compound & symmetry & functional & reciprocal of the direction-averaged inverse hole effective mass [m_0] \\
\hline
AgCuMgSiSe4 & I-4 & r2SCAN meta-GGA & 0.429 \\
Ca2InSbO6 & C2/m & optPBE-vdW & 1.917 \\